First-principles data

B2GP-PLYP-D3(BJ)//ωB97X-D3(BJ) gives gaseous V(NH2)4 (name: tetraamidovanadium) (remark: not checked against measurements) a first vertical ionization energy of 6.98 eV, an IP_ad of 6.36 eV, an electron affinity E(optimized neutral) − E(optimized anion) of 0.42 eV and a vertical detachment energy (VDE) of the anion of 1.00 eV.

B2GP-PLYP-D3(BJ)//ωB97X-D3(BJ) gives gaseous Ta(OH)2 (name: dihydroxotantalum) (remark: not checked against measurements; a ground state's spin is unsure; spin-contaminated) a first vertical ionization energy of 7.09 eV, an IP_ad of 6.93 eV, an EA_v of 0.24 eV and an electron affinity E(optimized neutral) − E(optimized anion) of 0.38 eV.

ωB97M-V//ωB97X-D3(BJ) gives gaseous Ni(CO)3(py) (name: tricarbonyl(pyridine)nickel) (remark: not checked against measurements; the double hybrid and the other functionals disagree) a first vertical ionization energy of 7.05 eV and an IP_ad of 6.41 eV.

r2SCAN-D4//ωB97X-D3(BJ) gives gaseous BMe2(OtBu) (name: (tert-butoxy)dimethylborane) (remark: not checked against measurements) a first vertical ionization energy of 9.31 eV and an IP_ad of 8.74 eV.

B2GP-PLYP-D3(BJ)//ωB97X-D3(BJ) predicts that gaseous CCl2I2 (name: dichlorodiiodomethane) has a first vertical ionization energy of 9.24 eV.

CCSD(T)//ωB97X-D3(BJ) predicts that gaseous Ir(OH)2 (name: dihydroxoiridium) (remark: not checked against measurements; a ground state's spin is unsure) has a first vertical ionization energy of 9.07 eV, an IP_ad of 8.46 eV, an EA_v of 1.61 eV and an electron affinity E(optimized neutral) − E(optimized anion) of 2.00 eV.

PBE0-D3(BJ)//ωB97X-D3(BJ) predicts that gaseous GeMe2(NMe2) (name: (dimethylamido)dimethylgermanium) (remark: not checked against measurements) has a first vertical ionization energy of 6.61 eV, an IP_ad of 5.70 eV, an EA_v of 0.49 eV, an electron affinity E(optimized neutral) − E(optimized anion) of 1.18 eV and a vertical detachment energy (VDE) of the anion of 1.98 eV.

CCSD(T)//ωB97X-D3(BJ) gives gaseous Rh(MeCp) (name: (methylcyclopentadienyl)rhodium) (remark: not checked against measurements) a first vertical ionization energy of 6.39 eV, an IP_ad of 6.20 eV, an EA_v of 0.73 eV, an electron affinity E(optimized neutral) − E(optimized anion) of 0.76 eV and a vertical detachment energy (VDE) of the anion of 0.81 eV.

r2SCAN-D4//ωB97X-D3(BJ) gives gaseous MeNHNH2 (name: methylhydrazine) (remark: this method's mean absolute error is over its lab check's limit) a first vertical ionization energy of 9.13 eV.

B2GP-PLYP-D3(BJ)//ωB97X-D3(BJ) predicts that gaseous SiHF3 (name: trifluorosilane) has a first vertical ionization energy of 14.39 eV and an IP_ad of 12.81 eV.

PBE0-D3(BJ)//ωB97X-D3(BJ) gives gaseous CdH (name: cadmium monohydride) (remark: not checked against measurements) a first vertical ionization energy of 7.63 eV, an IP_ad of 7.61 eV, an EA_v of 0.80 eV, an electron affinity E(optimized neutral) − E(optimized anion) of 0.92 eV and a vertical detachment energy (VDE) of the anion of 1.00 eV.

r2SCAN-D4//ωB97X-D3(BJ) gives gaseous Si(NCO) (name: (isocyanato)silicon) (remark: not checked against measurements) a first vertical ionization energy of 7.25 eV, an IP_ad of 7.10 eV, an EA_v of 1.28 eV, an electron affinity E(optimized neutral) − E(optimized anion) of 1.39 eV and a vertical detachment energy (VDE) of the anion of 1.56 eV.

PBE0-D3(BJ)//ωB97X-D3(BJ) predicts that gaseous CuI (name: copper monoiodide) (remark: includes a large, rough spin-orbit shift) has a first vertical ionization energy of 8.80 eV.

B2GP-PLYP-D3(BJ)//ωB97X-D3(BJ) predicts that gaseous CoCl(tmeda) (name: chloro(tetramethylethylenediamine)cobalt) (remark: not checked against measurements) has a first vertical ionization energy of 5.89 eV and an IP_ad of 5.70 eV.

ωB97M-V//ωB97X-D3(BJ) gives gaseous SeBr (name: selenium monobromide) (remark: not checked against measurements) a first vertical ionization energy of 9.21 eV, an IP_ad of 9.13 eV, an EA_v of 2.29 eV, an electron affinity E(optimized neutral) − E(optimized anion) of 2.41 eV and a vertical detachment energy (VDE) of the anion of 2.49 eV.

r2SCAN-D4//ωB97X-D3(BJ) gives gaseous nPrCOOH (name: butyric acid) (remark: this method's mean absolute error is over its lab check's limit) a first vertical ionization energy of 10.12 eV.

r2SCAN-D4//ωB97X-D3(BJ) predicts that gaseous C2F3 (name: trifluorovinyl radical) (remark: not checked against measurements) has a first vertical ionization energy of 10.20 eV, an EA_v of 1.29 eV and a vertical detachment energy (VDE) of the anion of 2.74 eV.

CCSD(T)//ωB97X-D3(BJ) gives gaseous GeF(OH)2 (name: fluorodihydroxogermanium) (remark: not checked against measurements) a first vertical ionization energy of 9.61 eV, an IP_ad of 8.34 eV, an EA_v of 2.03 eV, an electron affinity E(optimized neutral) − E(optimized anion) of 2.90 eV and a vertical detachment energy (VDE) of the anion of 3.79 eV.

r2SCAN-D4//ωB97X-D3(BJ) gives gaseous Si(iPr)F2 (name: difluoro(isopropyl)silicon) (remark: not checked against measurements) a first vertical ionization energy of 8.53 eV, an IP_ad of 7.50 eV, an EA_v of 0.83 eV and a vertical detachment energy (VDE) of the anion of 1.99 eV.

r2SCAN-D4//ωB97X-D3(BJ) gives gaseous CHClI2 (name: chlorodiiodomethane) (remark: this method's mean absolute error is over its lab check's limit) a first vertical ionization energy of 9.00 eV.

ωB97M-V//ωB97X-D3(BJ) predicts that gaseous RuFCl2 (name: dichlorofluororuthenium) (remark: not checked against measurements) has a first vertical ionization energy of 10.19 eV, an EA_v of 2.95 eV, an electron affinity E(optimized neutral) − E(optimized anion) of 3.58 eV and a vertical detachment energy (VDE) of the anion of 4.32 eV.

ωB97M-V//ωB97X-D3(BJ) gives gaseous AlH(OH2) (name: aquahydridoaluminium) (remark: not checked against measurements; a structure keeps a stray imaginary mode) a first vertical ionization energy of 7.10 eV, an IP_ad of 6.88 eV and an AEA (anion consists of loosely bound fragments) of 0.08 eV.

r2SCAN-D4//ωB97X-D3(BJ) predicts that gaseous Zn(MeCp)2 (name: bis(methylcyclopentadienyl)zinc) (remark: not checked against measurements) has a first vertical ionization energy of 7.12 eV, an IP_ad of 6.92 eV, an adiabatic electron affinity (AEA) for forming the rearranged anion of 0.55 eV and a VDE of the anion after isomerisation of 1.86 eV.

B2GP-PLYP-D3(BJ)//ωB97X-D3(BJ) gives gaseous HiPr-fmd (name: N,N'-diisopropylformamidine) a first vertical ionization energy of 8.24 eV and an IP_ad of 7.92 eV.

CCSD(T)//ωB97X-D3(BJ) predicts that gaseous ZrH2Cl (name: chlorodihydridozirconium) (remark: not checked against measurements; a structure keeps a stray imaginary mode) has a first vertical ionization energy of 7.91 eV, an IP_ad of 7.49 eV and an EA_v of 0.84 eV.

B2GP-PLYP-D3(BJ)//ωB97X-D3(BJ) predicts that gaseous ZrCl2 (name: zirconium dichloride) (remark: not a one-electron transition, so may not be a spectrum's first strong band) has a first vertical ionization energy of 7.51 eV.

r2SCAN-D4//ωB97X-D3(BJ) predicts that gaseous Zr(OiPr)3 (name: triisopropoxozirconium) (remark: not checked against measurements) has a first vertical ionization energy of 5.87 eV, an IP_ad of 5.59 eV, an EA_v of 0.11 eV, an electron affinity E(optimized neutral) − E(optimized anion) of 0.19 eV and a vertical detachment energy (VDE) of the anion of 0.20 eV.

PBE0-D3(BJ)//ωB97X-D3(BJ) predicts that gaseous CoF2(OH) (name: difluoro(hydroxo)cobalt) (remark: not checked against measurements) has a first vertical ionization energy of 11.79 eV, an EA_v of 2.67 eV, an electron affinity E(optimized neutral) − E(optimized anion) of 3.12 eV and a vertical detachment energy (VDE) of the anion of 3.69 eV.

PBE0-D3(BJ)//ωB97X-D3(BJ) gives gaseous Al(EtCp)Me2 (name: (ethylcyclopentadienyl)dimethylaluminium) (remark: not checked against measurements) a first vertical ionization energy of 7.66 eV and an IP_ad of 7.47 eV.

B2GP-PLYP-D3(BJ)//ωB97X-D3(BJ) gives gaseous TaH2Cl3 (name: trichlorodihydridotantalum) (remark: not checked against measurements) a first vertical ionization energy of 10.59 eV, an IP_ad (cation rearranges during geometry optimization) of 8.40 eV, an EA_v of 1.41 eV, an electron affinity E(optimized neutral) − E(optimized anion) of 1.74 eV and a vertical detachment energy (VDE) of the anion of 2.05 eV.

ωB97M-V//ωB97X-D3(BJ) gives gaseous Et2O (name: diethyl ether) a first vertical ionization energy of 9.66 eV and an IP_ad of 9.34 eV.

ωB97M-V//ωB97X-D3(BJ) predicts that gaseous GaH(AsH3) (name: (arsine)hydridogallium) (remark: not checked against measurements) has a first vertical ionization energy of 7.86 eV, an IP_ad of 7.45 eV, an EA_v of 0.06 eV, an electron affinity E(optimized neutral) − E(optimized anion) of 0.14 eV and a vertical detachment energy (VDE) of the anion of 0.26 eV.